Task: estimate the DD-PBE0 on HSE06 geometries result for the Ga_P defect in zincblende indium monophosphide (F4̄3m) (charge +3, spin 1/2, about Cs symmetry, nucleus: In with 4 P at 2.54 to 2.59 Å, 5.72 Å from the atom with the most spin, mean of 2 alike) (remark: this charge is never the stable one; the isotropic part lacks core polarization).
Answer: ¹¹⁵In isotropic hyperfine constant 53.3 MHz and axial hyperfine parameter b for indium-115 (with A∥ = a + 2b) 9.78 MHz

Q: What does DD-PBE0 on HSE06 geometries give for Oᵢ-Zr_In in bixbyite diindium trioxide (Ia3̄) (charge 0, spin 1/2, on the In site with 6 O at a mean 2.19 Å, about C1 symmetry, nucleus: In with 6 O at 2.09 to 2.22 Å, 3.8 Å from the atom with the most spin) (remark: this charge is never the stable one; the isotropic part lacks core polarization)?
A: The ¹¹⁵In isotropic hyperfine constant is -41.1 MHz and the axial hyperfine parameter b for indium-115 (with A∥ = a + 2b) is 3.08 MHz.

Q: What does DD-PBE0 on HSE06 geometries give for the In_Sn defect in rutile tin(IV) oxide (charge 0, spin 1/2, about Cs symmetry, nucleus: In with 6 O at 2.09 to 2.29 Å, part of the defect, 2.29 Å from the atom with the most spin) (remark: the isotropic part lacks core polarization)?
A: The ¹¹⁵In isotropic hyperfine constant is -42.1 MHz and the axial hyperfine parameter b for indium-115 (with A∥ = a + 2b) is -1.57 MHz.

Task: estimate the hybrid DFT (HSE06) result for V_In-N_O in indium gallium zinc oxide (P2/m) (Ga and Zn ordered in rows, charge +1, spin 1/2, on the In site with 6 O at a mean 2.19 Å and the O site with 1 Ga and 3 In at a mean 2.15 Å, about C1 symmetry, nucleus: In with 6 O at 2.13 to 2.42 Å, 2.84 Å from the atom with the most spin) (remark: the isotropic part lacks core polarization).
Answer: ¹¹⁵In isotropic hyperfine constant 18.6 MHz and axial hyperfine parameter b for indium-115 (with A∥ = a + 2b) 1.91 MHz